[DFT-r2SCAN] Hf2AsPS2 (#44): shear modulus = 80.0 GPa, Young's modulus (Y) = 196 GPa, Poisson's ratio (μ) = 0.23, volumetric mass density = 7.98 g/cc, modulus of hydrostatic compression = 118 GPa, universal elastic anisotropy index = 0.39
[DFT-r2SCAN] Y5RhAu4 (#123): shear modulus = 34.1 GPa, Young's modulus (Y) = 91.8 GPa, Poisson's ratio (μ) = 0.35, volumetric mass density = 9.89 g/cc, modulus of hydrostatic compression = 98.8 GPa, universal elastic anisotropy index = 0.03
[DFT-r2SCAN] NiPt4Zn3 (I4/mmm): shear modulus = 74.0 GPa, Young's modulus (Y) = 198 GPa, Poisson's ratio (μ) = 0.34, volumetric mass density = 15.5 g/cc, modulus of hydrostatic compression = 204 GPa, universal elastic anisotropy index = 0.83
[DFT-r2SCAN] Ba2Ga7Si (#115): shear modulus = 36.4 GPa, Young's modulus (Y) = 89.5 GPa, Poisson's ratio (μ) = 0.23, volumetric mass density = 5.92 g/cc, modulus of hydrostatic compression = 55.6 GPa, universal elastic anisotropy index = 0.63
[DFT-r2SCAN] CrMnAlC (P-3m1): shear modulus = 126 GPa, Young's modulus (Y) = 302 GPa, Poisson's ratio (μ) = 0.20, volumetric mass density = 5.48 g/cc, modulus of hydrostatic compression = 167 GPa, universal elastic anisotropy index = 0.01
[r2SCAN+rVV10] C16H14K2N6O5 (#5): shear modulus = 5.3 GPa, Young's modulus (Y) = 14.2 GPa, Poisson's ratio (μ) = 0.35, volumetric mass density = 1.68 g/cc, modulus of hydrostatic compression = 15.1 GPa, universal elastic anisotropy index = 3.0
[DFT-r2SCAN] MnPt6Al5 (#12): shear modulus = 58.7 GPa, Young's modulus (Y) = 160 GPa, Poisson's ratio (μ) = 0.36, volumetric mass density = 13 g/cc, modulus of hydrostatic compression = 195 GPa, universal elastic anisotropy index = 2.7
[DFT-r2SCAN] TiAl3C3 (#194): shear modulus = 146 GPa, Young's modulus (Y) = 350 GPa, Poisson's ratio (μ) = 0.20, volumetric mass density = 3.58 g/cc, modulus of hydrostatic compression = 192 GPa, universal elastic anisotropy index = 0.09